Computed values

formula, space group, method, remark, magnetic moment [μ_B/atom]
Ni11Ir24In, Pmmm, r2SCAN, the magnetic order is undecided, 0.0
Ba2IO4P, Pbcm, r2SCAN+rVV10, -, 0.0
AlTi15O32, P-4m2, r2SCAN+U, the magnetic order is undecided, 0.0
Bi2Ta7W6, P4/mmm, r2SCAN, -, 0.0
CuNaS, P6_3/mmc, r2SCAN, -, 0.0
LiNbSSe, P6_3mc, r2SCAN+rVV10, -, 0.0
NaLi6Pb8Cl24, P-1, HSEsol, -, 0.0
B6CLi, Amm2, r2SCAN, -, 0.0
GaNaO6Ti2, Cmcm, r2SCAN+rVV10, -, 0.0
BiMo2O7, P2/c, r2SCAN, -, 0.0
AlAsCaCdSi, P3m1, r2SCAN, -, 0.0
AsMo7O32Pb8, P-4, r2SCAN, -, 0.0
CsLiO, Cmce, HSE06, -, 0.0
CMo5Si3, P6_3/mcm, r2SCAN, -, 0.0
SrZr4Tc3Bi, P4/nmm, r2SCAN, -, 0.0
O7V3, C2, r2SCAN, the magnetic order is undecided, 0.1